DFT results

[DFT-r2SCAN] O-vacancy defect close to the Al₂O₃ (amorphous)/ZnO(112̄0) heterointerface, 5.5 Å into the ZnO from interface 1, total charge +1, reaction: H in the O vacancy → the vacancy + H on a nearby anion (remark: one path at one site in one model; the products have a lower arrangement; only H's modes are counted; not checked against measurements): zero-point energy correction to the forward activation energy, with hydrogen = -0.022 eV, ZPE correction to the forward barrier (D) = -0.015 eV, ZPE correction to the reverse activation energy (H) = -0.160 eV, ΔZPE of the reverse barrier with deuterium = -0.113 eV, reaction-energy shift from zero-point motion for ¹H = 0.138 eV, ΔZPE of reaction for D = 0.098 eV
[DFT-r2SCAN] an As dangling bond (backed by two Ga and one Al) near the interface of Al2O3 on As-terminated GaAs(001), 1.0 Å into the GaAs from interface 2, the lower As-terminated (001) face of GaAs against Al2O3, total charge 0, reaction: As• + H2O → As-OH + H (remark: one path at one site in one model; the released atom ends up bonded, not free; an end point may not be fully relaxed; more than one step, with one saddle converged; the path dips below its start; the reactants have a lower arrangement; the products have a lower arrangement; only H's modes are counted; not checked against measurements): zero-point energy correction to the forward activation energy, with hydrogen = -0.213 eV, ZPE correction to the forward barrier (D) = -0.151 eV, ZPE correction to the reverse activation energy (H) = -0.031 eV, ΔZPE of the reverse barrier with deuterium = -0.022 eV, reaction-energy shift from zero-point motion for ¹H = -0.182 eV, ΔZPE of reaction for D = -0.129 eV
[DFT-r2SCAN] an O vacancy near the interface of amorphous HfO2 on amorphous InGa3Zn2O8, 0.9 Å into the amorphous HfO2 from interface 2, total charge +2, reaction: H in the O vacancy + H on a nearby anion → the vacancy + H2 (remark: one path at one site in one model; only H's modes are counted; not checked against measurements): zero-point energy correction to the forward activation energy, with hydrogen = -0.131 eV, ZPE correction to the forward barrier (D) = -0.093 eV, ZPE correction to the reverse activation energy (H) = -0.030 eV, ΔZPE of the reverse barrier with deuterium = -0.021 eV, reaction-energy shift from zero-point motion for ¹H = -0.101 eV, ΔZPE of reaction for D = -0.071 eV
[DFT-r2SCAN] O vacancy near the amorphous HfO₂/amorphous In₂O₃ interface, 0.3 Å into the amorphous In2O3 from interface 2, total charge +1, reaction: H in the O vacancy → the vacancy + H on a nearby anion (remark: one path at one site in one model; the products have a lower arrangement; only H's modes are counted; not checked against measurements): zero-point energy correction to the forward activation energy, with hydrogen = -0.054 eV, ZPE correction to the forward barrier (D) = -0.038 eV, ZPE correction to the reverse activation energy (H) = -0.190 eV, ΔZPE of the reverse barrier with deuterium = -0.134 eV, reaction-energy shift from zero-point motion for ¹H = 0.136 eV, ΔZPE of reaction for D = 0.096 eV